Simulation summary

Crystal, Space group, Case, Method, Remark, Result
Te3Se5, Pm-3m, -, LAK, -, incompressibility 59 GPa
Au, -, "(110) film, about 9 Å thick, with Ag for the outermost Au", rSCAN, -, WF 4.3 eV
scandium aluminate, R32, "N_O (next to 2 Al and 2 Sc), 1 out of 24", DFT-r2SCAN, doubtful: it includes the strain energy of another functional's geometry, substitutional energy 5.7 eV
NaAuSe, P63/mmc, "(11-20) surface, 8.8 Å film", revPBE+D3, -, calculated VBM–CBM gap 2.2 eV